Simulation summary

We ran r2SCAN+rVV10 on 3-hexyne adsorbed on bare W(110) (coverage 0.88 × 10¹⁴ cm⁻², molecular state) and found that its shortest C-W bond length between adsorbate and surface is 2.14 Å, its largest C-C bond length change, adsorbed minus free molecule is 0.214 Å and its largest change in C-H bond length on adsorption is 0.024 Å.